At the HSE level, the orthorhombic V5Ge (010) surface (space group #65) (film thickness 12.2 Å) shows a computed band gap of 0.00 eV.